DFT results

1. MgTa5N6 [No. 194]: r2SCAN magnetization M 0.00 μB/atom
2. Fe2Cr4O15 [No. 1]: r2SCAN+U+rVV10 shear elastic modulus 20 GPa, elastic modulus (E) 47 GPa
3. LaYTiO5 [P21/m], interstitial He: r2SCAN binding energy E_b of one inserted He atom -0.55 eV, relaxation volume of one He interstitial 4.7 Å³, change in the cell's net magnetic moment due to a single helium interstitial 0.00 μ_B
4. Ga32As7P24Cl [No. 215]: r2SCAN volumetric mass density 4.39 g cm⁻³, energy relative to competing phases 55 meV atom⁻¹, E_coh per atom 3.49 eV per atom, density of states at the Fermi energy 0.09 per eV per atom
5. Lu3NbO7 [No. 1], elements: metals: r2SCAN minimum anti-site pair energy 0.24 eV
6. CuMgBe2AlO5 [No. 160]: r2SCAN theoretical minimum vertical gap between the valence and conduction bands 2.75 eV
7. HgZn3Te4 [I-42m], (001) surface: r2SCAN+rVV10 surface energy σ 0.51 J m-2
8. Hf4ZrC5 [No. 87]: r2SCAN shear elastic modulus 189 GPa, elastic modulus (E) 450 GPa